{"compound": "adsorbed layer of O atoms on Ru(10-11)", "system": "slab cell with a surface area of 0.93 nm²", "method": "rev-vdW-DF2", "work function (1.1 per nm²) [eV]": 5.36, "mean Bader charge per adsorbate (1.1 per nm²) [e]": -0.84, "work function (4.3 per nm²) [eV]": 5.87, "mean Bader charge per adsorbate (4.3 per nm²) [e]": -0.82, "work function (7.6 per nm²) [eV]": 6.28, "mean Bader charge per adsorbate (7.6 per nm²) [e]": -0.79}
{"compound": "Mo/N-terminated β-Mo2N(001) covered with atomic fluorine", "system": "slab cell with a surface area of 1.08 nm²", "method": "rev-vdW-DF2", "remark": "lies above a mixture of thinner and denser layers in rev-vdW-DF2", "work function (7.4 per nm²) [eV]": 6.55, "mean Bader charge per adsorbate (7.4 per nm²) [e]": -0.61}
{"compound": "adlayer of iPr-amd on Al/Ni-terminated NiAl(110)", "system": "1.64 nm² cell, iPr-amd: N,N'-diisopropylacetamidinate", "method": "rev-vdW-DF2", "remark": "a forced packing, past saturation", "work function (2.4 per nm²) [eV]": 2.91, "mean Bader charge per adsorbate (2.4 per nm²) [e]": -0.89}
{"compound": "Mo(111) slab with a CH adsorbate layer", "system": "slab cell with a surface area of 1.2 nm²", "method": "rev-vdW-DF2", "remark": "the surface itself rearranges; at best metastable in rev-vdW-DF2", "work function (10.0 per nm²) [eV]": 3.76, "mean Bader charge per adsorbate (10.0 per nm²) [e]": -0.99, "work function (10.8 per nm²) [eV]": 3.88, "mean Bader charge per adsorbate (10.8 per nm²) [e]": -0.95, "work function (11.6 per nm²) [eV]": 3.94, "mean Bader charge per adsorbate (11.6 per nm²) [e]": -0.90}
{"compound": "layer of surface-bound CH3 on (021)-oriented ZrSi2 with silicon termination (unit cell with c < a < b)", "system": "slab cell with a surface area of 0.92 nm²", "method": "rev-vdW-DF2", "remark": "the surface itself rearranges; at best metastable in rev-vdW-DF2; may be far too high, as forms that rebuild the surface were set aside", "work function (12.0 per nm²) [eV]": 3.42, "mean Bader charge per adsorbate (12.0 per nm²) [e]": -0.70}
{"compound": "layer of adsorbed CO on silicon-terminated Mo3Si (110)", "system": "slab cell with a surface area of 1.35 nm²", "method": "rev-vdW-DF2", "remark": "lies above a mixture of thinner and denser layers in rev-vdW-DF2", "work function (6.7 per nm²) [eV]": 5.69, "mean Bader charge per adsorbate (6.7 per nm²) [e]": -0.32, "work function (7.4 per nm²) [eV]": 5.66, "mean Bader charge per adsorbate (7.4 per nm²) [e]": -0.34, "work function (8.9 per nm²) [eV]": 5.72, "mean Bader charge per adsorbate (8.9 per nm²) [e]": -0.43}
{"compound": "pseudomorphic vanadium on a bare ZrN (100) surface", "system": "2 monolayers", "method": "r²SCAN+rVV10", "work function [eV]": 4.01, "shortest distance from the first layer to substrate N [Å]": 2.02, "Bader charge per atom of the first layer [e]": 0.17, "magnitude of the top layer's Hirshfeld spin moment per atom [μB]": 1.23, "top layer's d-band centre relative to the Fermi level [eV]": 0.91}
{"compound": "adsorbed layer of Si atoms on Co/Si-terminated CoSi(100)", "system": "slab cell with a surface area of 1.17 nm²", "method": "rev-vdW-DF2", "work function (13.7 per nm²) [eV]": 4.54, "mean Bader charge per adsorbate (13.7 per nm²) [e]": 0.10, "work function (15.4 per nm²) [eV]": 4.58, "mean Bader charge per adsorbate (15.4 per nm²) [e]": 0.07}
{"compound": "Cu", "space_group": "Fm-3m", "system": "freestanding 0.76-nm-thick (110)-oriented thin film, number of atomic layers N = 6", "method": "RPBE on rescaled r²SCAN geometries", "remark": "this method missed its lab check on elements' work functions", "work function [eV]": 4.24}
{"compound": "pseudomorphic molybdenum on a bare MgO (100) surface", "system": "3 monolayers", "method": "r²SCAN+rVV10", "work function [eV]": 4.20, "shortest distance from the first layer to substrate O [Å]": 2.26, "Bader charge per atom of the first layer [e]": -0.07, "magnitude of the top layer's Hirshfeld spin moment per atom [μB]": 0.27, "top layer's d-band centre relative to the Fermi level [eV]": -0.20}
{"compound": "NbAs", "space_group": "I4_1md", "system": "free-standing [100] NW (diameter 0.81 nm), Nb5As5 per period, 10 atoms in total", "method": "PBEsol on rescaled r²SCAN geometries", "remark": "this method missed its lab check on elements' work functions", "work function [eV]": 4.23}
{"compound": "adlayer of atomic Ru on Ru/Si-terminated CsCl-type RuSi(110)", "system": "slab cell with a surface area of 0.97 nm²", "method": "rev-vdW-DF2", "remark": "the surface itself rearranges; lies above a mixture of thinner and denser layers in rev-vdW-DF2", "work function (12.3 per nm²) [eV]": 5.20, "mean Bader charge per adsorbate (12.3 per nm²) [e]": -0.17}